DFT results

| Formula | Theory | Electron-phonon coupling constant λ | Electrons' mean free path at 300 K [nm] |
|---|---|---|---|
| CsCl-type TaMo | r2SCAN | 0.273 | 15.48 |